Task: estimate the r²SCAN+rVV10 result for a (010) slab of OsBr4 (osmium bromide) (space group No. 61) (a half-occupied layer of Br termination above a half-occupied layer of Br and Os, from the bulk band edges).
Answer: ionization energy 6.04 eV

Q: What does HSE06 give for the (101) RbF·H2O surface (space group No. 62) (RbO2 termination above 2 H, from the bulk band edges)?
A: The ionization energy is 7.86 eV.

Task: estimate the HSE06 result for the (10-10) Sr5(PO4)3Cl surface (space group No. 176) (a half-occupied layer of Sr termination above O, from the bulk band edges).
Answer: ionization energy 5.91 eV

Task: estimate the r²SCAN result for the (100) surface of YNiSb (space group F-43m) (ending in half a plane of Ni over YSb, from the bulk band edges).
Answer: ionization energy 3.70 eV

Task: estimate the r²SCAN result for a (110) slab of Ba4HfTi3O12 (barium hafnium titanium oxide) (space group No. 107) (a half-occupied layer of O termination above Ba2HfTiO2, from the bulk band edges).
Answer: ionization energy 6.20 eV

Q: What does HSE06 give for the (210) cubic RbCdF3 surface (a half-occupied layer of RbF termination above CdF2, from the bulk band edges)?
A: The ionization energy is 7.25 eV.

Q: What does r²SCAN give for the (110) surface of MgAlF5 (space group Immm) (ending in half a plane of F over F and MgAlF2, from the bulk band edges)?
A: The ionization energy is 10.12 eV.

Task: estimate the HSE06 result for the (110) surface of BaHo2PdO5 (space group P4/mbm) (ending in half a plane of Ba2O2 over Ho, from the bulk band edges) (remark: 4f levels left out).
Answer: ionization energy 3.97 eV